Calculated properties

Q: What does DFT (r2SCAN) give for a neutral Hf interstitial in HfAs in R3m (28-atom cell)?
A: The DOS within ~0.4 eV of EF is 0.402 states/eV per atom.

Q: What does DFT-PBEsol give for Bi2 Co2 Sc1 Ta1 (110) in Pmn2_1 (d_slab = 7.7 Å)?
A: The work function φ is 3.77 eV.

Task: estimate the PET-OMat-S (machine-learned potential) result for Ag4 Ca5 Zn1 (101) in P4/mmm (d_slab = 7.2 Å).
Answer: surface energy σ 0.61 J/m²

Q: What does hybrid DFT (HSE06) give for the (11-20) surface of CaSnO3 in R-3 (5.5 Å film)?
A: The theoretical lowest direct bandgap is 3.974 eV.

Task: estimate the MS1 result for BaAgVTe3 in P21/m.
Answer: DOS within ~0.4 eV of EF 0.222 states/eV per atom, spin polarization near EF 78.15 % and largest on-site spin moment 2.071 μB

Q: What does DFT (LDA) give for Nb1 Se1 Si1 in P4/nmm (remark: doubtful: it includes the strain energy of another functional's geometry)?
A: The E_f is -0.72 eV/atom.

Task: estimate the DFT (r2SCAN) result for ordered Mg0.2Zn0.8Sc (101) in P4/mmm (d_slab = 9.7 Å).
Answer: DOS within ~0.2 eV of EF 1.035 states/eV per atom

Q: What does r²SCAN+SOC give for substitutional Sb on the Sn site in Ni1 Sn1 Zr4 in P4/mcc (on 1 of 4 sublattice sites)?
A: The DOS within ~0.4 eV of EF is 1.051 states/eV per atom.

Q: What does HSE06+D3(BJ) give for a sheet of ZnRe2O8 in P-3m1 (2 layers)?
A: The theoretical energy band gap is 5.41 eV.

Task: estimate the hybrid DFT (HSE06) result for MgCd4O5 in I-4.
Answer: theoretical energy band gap 1.64 eV

Q: What does rMS-RPBEl give for substitutional Lu on the Ti site in 1T-titanium diselenide (dopant: Lu, 25%)?
A: The DOS within ~0.4 eV of EF is 0.269 states/eV per atom.

Task: estimate the hybrid DFT (HSE06) result for Nb2 Ni7 (001) in C2/m (d_slab = 17.6 Å).
Answer: theoretical energy band gap 0.00 eV

Task: estimate the HSE06+D3(BJ) result for a 2D sheet of S1 Se3 Sn1 Ta1 in Pm (number of layers: 2).
Answer: theoretical energy band gap 0.00 eV

Task: estimate the optB88-vdW result for the neutral Pt vacancy in Ga1 Mg2 O6 Pt1 in R3 (40-atom supercell, elemental reference states) (remark: doubtful: it includes the strain energy of another functional's geometry).
Answer: energy of formation 6.80 eV

Q: What does r²SCAN+rVV10 give for manganese(II) hexafluorotitanate (001) in Fm-3m (d_slab = 11.9 Å)?
A: The total magnetic moment per atom is 0.62 μB per atom.

Q: What does DFT-PBEsol give for substitutional Ga on the Cu site (site 1 of 2) in enargite-type copper selenophosphate (on 1 of 12 sublattice sites)?
A: The theoretical HOMO-LUMO energy gap ΔEHL is 0.000 eV.

Q: What does DFT (LDA) give for As1 Bi1 Cu6 S8 in F-43m?
A: The theoretical energy band gap is 0.00 eV.

Q: What does HSEsol give for Pt8 V1 (110) in I4/mmm (d_slab = 17.6 Å) (remark: doubtful: it includes the strain energy of another functional's geometry)?
A: The surface energy σ is 2.11 J/m².

Task: estimate the hybrid DFT (HSE06) result for neutral H in an interstitial position in Ga9 Mg2 Zn1 in P4/mmm (24-atom supercell, elemental reference states) (remark: doubtful: it includes the strain energy of another functional's geometry).
Answer: energy of formation 0.77 eV

Q: What does DFT (r2SCAN) give for Ga substituting for Si in a sheet of SiS2 (4.17% Ga)?
A: The net spin magnetisation per cell is 1 μB and the largest on-site spin moment is 0.134 μB.

Q: What does SevenNet-0+D3(BJ) (machine-learned potential) give for the neutral O vacancy (next to 1 Mg, 2 Sn and 1 Zn) in ordered Mg1.5Zn0.5SnO4 in Imm2 (28-atom supercell, elemental reference states)?
A: The energy of formation is 5.17 eV.

Task: estimate the DFT-PBEsol result for substitutional Ge on the Si site in Sb1 Si2 Te3 Y6 in P-1 (on 1 of 6 sublattice sites).
Answer: substitutional energy -0.38 eV

Q: What does PBEsol+DMFT give for O1 Si1 Ti3 in Cmcm?
A: The long-time d-shell moment in the paramagnet (maximum over sites) is 0.099 μB and the instantaneous d-shell moment (maximum over sites) is 1.614 μB.

Task: estimate the HSE03 result for substitutional Fe on the Al site (site 1 of 2) in Al1 As3 In2 in Pm (on 1 of 4 sublattice sites).
Answer: theoretical max. energy gap near EF 0.469 eV, theoretical HOMO-LUMO energy gap ΔEHL 0.469 eV, net spin magnetisation per cell 5 μB and largest on-site spin moment 3.830 μB

Task: estimate the r²SCAN+rVV10+SOC result for Al6 Co1 Cu2 Ni3 in Amm2.
Answer: DOS within ~0.4 eV of EF 0.374 states/eV per atom

Task: estimate the vdW-DF-cx result for the neutral In vacancy (next to 4 P) in In4 N1 P3 in Amm2 (supercell size: 32 atoms) (remark: doubtful: the moment doesn't fit the electron count, so bands are partly filled on this k-mesh).
Answer: net spin magnetisation per cell 0.529 μB and largest on-site spin moment 0.162 μB

Task: estimate the DFT (r2SCAN) result for substitutional Cu on the Ni site (5-fold site) in As4 Co1 Ni3 Y2 in C222 (on 1 of 9 sublattice sites).
Answer: substitutional energy 0.87 eV

Q: What does DFT (r2SCAN) give for substitutional S on the O site (site 3 of 4) in Mo1 O8 Ti1 V2 in Cmm2 (on 1 of 16 sublattice sites)?
A: The substitutional energy is 4.27 eV.

Q: What does DFT (r2SCAN) give for Ga substituting for Pd in MnP-type PdSi in Pnma (1 in 16)?
A: The substitutional energy is 2.55 eV.

Q: What does HSE12 give for a 2D sheet of Cl1 Sb1 Se1 in P3m1 (number of layers: 2) (remark: doubtful)?
A: The electron affinity χ is 4.20 eV.

Q: What does PBEsol+D3 give for ordered InGaSe2.5Te0.5 in Cm (remark: doubtful: the gap is so narrow that the bands may be crossed or inverted)?
A: The theoretical lowest direct bandgap is 0.182 eV.

Task: estimate the DFT-PBEsol result for Ni1 Pt1 Rh1 W1 (100) in I-4m2 (d_slab = 9.5 Å).
Answer: work function φ 5.16 eV